First-principles data

r2SCAN+rVV10 gives a (1 1 0)-oriented surface of NbI3Cl (C2/m, No. 12) a surface energy per unit area of 0.1 J/m^2.